Calculated properties

When a tetragonal Sr2Rh(110) slab (I4/mcm, #140) is calculated with r²SCAN, the surface formation energy is 0.45 J m-2.